DFT results

In2Se [P-3m1] by HSE12s -> density of states within about 0.2 eV of the Fermi level 0.275 states/eV per atom, mean Fermi velocity 8.745 10⁵ m/s
Sr₂Al₂Si₂P₅N [P1] by r²SCAN -> formation energy -0.8 eV per atom
BaIr₂Ni [R3m] by PET-OMat-S (machine-learned potential) -> lowest optical phonon at the zone centre (negative if imaginary) 48.99 cm⁻¹
Ga2O3 [Pbcn], +2% biaxial strain in the (100) plane, other dimensions held by r²SCAN -> mean distance to the nearest neighbour 1.962 Å, shortest distance from O to its first shell of neighbours 1.956 Å, longest distance from O to its first shell of neighbours 2.115 Å
B2AsN [P-4m2], +1% biaxial strain in the (001) plane by MACE-MPA-0 (machine-learned potential) (remark: doubtful: it relaxed to a cell whose proportions differ from the given one's by over 8%) -> lowest optical phonon at the zone centre (negative if imaginary) 315.1 cm⁻¹
YAg₂Ga₂ [I4/mmm] by PET-MAD-S 1.6 (machine-learned potential) -> formation energy -0.4 eV per atom
TiWC [P31m] by LDA -> density of states within about 0.2 eV of the Fermi level 0.507 states/eV per atom
Ti₃W₂V [P4/mmm] by HSE06 (remark: not the ground state; doubtful: it relaxed to a cell whose proportions differ from the given one's by over 8%) -> formation energy 0.2 eV per atom
TaIn3 [I4/mmm] by HSE06 -> lowest optical phonon at the zone centre (negative if imaginary) 74.19 cm⁻¹
Bi₃AlSe₆ [R3m] by r2SCAN+D3(BJ) -> lattice constant a 4.002 Å, lattice constant c 58.38 Å, density 6.939 g/cm³, mean distance to the nearest neighbour 2.788 Å
Sc3AlN4 [Amm2] by HSE06+BSE -> refractive index at 589 nm with excitons 2.511
Li₂PdIn [F4̄3m] by PET-OMAD-S (machine-learned potential) -> formation energy -0.5 eV per atom